DFT results

Compound & Case & Functional & Remark & Result \\
\hline
thorium impurity at the CSL Σ5 (310)[001] symmetric tilt boundary in fcc iridium & 1 solute atom per 0.94 nm² & r2SCAN & not checked against measurements & free-surface segregation energy from a substitutional site in bulk Ir (negative if bound) (solute left where the cleavage finds it) -5.12 eV \\
Ni at the Ir/TiN coincidence phase boundary with (111) planes facing each other and Ti-terminated TiN & A = 1.02 nm² per solute, coincidence lattice of 16:13 surface meshes, azimuthal rotation 13.9°, TiN strained by 0.8% and 0.8% & r2SCAN & not checked against measurements; an idealized interface, with no sites tried inside the TiN; the conductor would break within itself first & free-surface segregation energy from a substitutional site in bulk Ir (negative if bound) (solute on the TiN fracture surface) 0.11 eV \\
Si segregant at the Ta-terminated Ir(111)/WC-type TaN(0001) coincidence interface & A = 1.02 nm² per solute, coincidence lattice of 16:13 surface meshes, azimuthal rotation 13.9°, TaN strained by 2.7% and 2.7% & r2SCAN & not checked against measurements; an idealized interface, with no sites tried inside the TaN; the host has moments that may be an artifact; the conductor would break within itself first & free-surface segregation energy from a substitutional site in bulk Ir (negative if bound) (solute on the Ir fracture surface) -0.93 eV \\